- the aqueous cleavage of the Si-O bond of Si(OH)2-O in the ring Si(OH)2O(SiH2O)2 (a cluster model of strained SiO2) by water (helped by H3PO4), 3 further explicit waters, etchant at 1 mol/L, associative path: ωB97M-V/SMD//B3LYP-D4 (remark: this method missed its lab check; in ωB97M-V/SMD it lies below a neighboring minimum, so is no barrier from that side) Gibbs free energy of the second transition state (H transfer) relative to the separated reactants at 25 °C 67.0 kJ/mol
- wet-chemical oxidation by aqueous HO₂⁻ of the Si-H bond in SiF₃-H, 1 M etchant, +3 explicit H2O, multi-step oxidation: ωB97M-V/C-PCM//B3LYP-D4 (remark: this method missed its lab check; probably too high, as this functional overestimates saddles with a long O-O bond) TS2 free energy at 25 °C referenced to infinitely separated reactants (H-O bond making, Si-H and O-O bond breaking) 9.4 kJ/mol
- the aqueous cleavage of the Si-O bond of Si(OH)3-OSiF3 (a cluster model of SiO2) by water, 3 further explicit waters, in pure water, associative path: PBE0-D3(BJ)/SMD//B3LYP-D4 (remark: this method missed its lab check; in ωB97M-V/SMD it lies below a neighboring minimum, so is no barrier from that side) Gibbs free energy of the second transition state (H transfer) relative to the separated reactants at 25 °C 42.3 kJ/mol
- aqueous-phase Si–O bond scission in the SiO₂ cluster model Si(OSiH₃)₃-OH by HF in the presence of HCl, associative mechanism, 3 additional explicit waters, preformed etchant complex at 1 mol/L: ωB97M-V/SMD//B3LYP-D4 (remark: this method missed its lab check; in ωB97M-V/SMD it lies below a neighboring minimum, so is no barrier from that side) Gibbs free energy of the second transition state (H transfer) relative to the separated reactants at 25 °C 42.4 kJ/mol, relative Gibbs energy of the third transition state (hydrogen transfer, 25 °C, separated reactants = 0) 38.5 kJ/mol, ΔG_TS4 relative to the sum of the isolated reactants (H transfer, T = 25 °C) 39.4 kJ/mol
- aqueous cleavage of the P-O bond of [PH(O)2-OPH(O)2]²⁻ by water, associative reaction in pure water with 3 more waters included explicitly: ωB97M-V/SMD//B3LYP-D4 (remark: this method missed its lab check; in ωB97M-V/SMD it lies below a neighboring minimum, so is no barrier from that side; continuum solvation is poor at so high a charge) ΔG‡(TS2) with respect to the separated reactants for P–O bond scission at 25 °C 93.5 kJ/mol
- the aqueous cleavage of the Si-O bond of SiF2-O in the ring SiF2O(SiH2O)4 (a cluster model of SiO2) by water, 3 further explicit waters, in pure water, associative path: ωB97M-V/C-PCM//B3LYP-D4 (remark: this method missed its lab check; in ωB97M-V/SMD it lies below a neighboring minimum, so is no barrier from that side) Gibbs free energy of the second transition state (H transfer) relative to the separated reactants at 25 °C 31.1 kJ/mol, relative Gibbs energy of the third transition state (hydrogen transfer, 25 °C, separated reactants = 0) 42.2 kJ/mol, ΔG(TS4) vs. separated reactants (Si–O cleavage, 25 °C) 45.6 kJ/mol
- the aqueous cleavage of the Si-O bond of SiF3-OSO2OH (a cluster model of SiO2 in sulfuric acid) by acid hydrolysis with H3O⁺, 3 further explicit waters, etchant at 1 mol/L, associative path: ωB97M-V/C-PCM//B3LYP-D4 (remark: this method missed its lab check; no saddle was found, so a constrained structure stands in for it; probably too high, as the hydronium must stay beside the bond) Gibbs free energy change ΔG on going from the separated reactants to the second TS (Si–O bond formation) at 25 °C 47.2 kJ/mol
- Si-O bond breaking by HF + H₃O⁺ (aqueous, SiO_xN_y cluster model Si(NH₂)₃-OSiH₃), associative mechanism, 3 additional explicit waters, preformed etchant complex at 1 mol/L: r2SCAN-D4/SMD//B3LYP-D4 (remark: this method missed its lab check; in ωB97M-V/SMD it lies below a neighboring minimum, so is no barrier from that side) G(TS2, 2 H transfers) − G(separated reactants) at 25 °C -76.6 kJ/mol, ΔG_TS4 relative to the sum of the isolated reactants (H transfer, T = 25 °C) -99.5 kJ/mol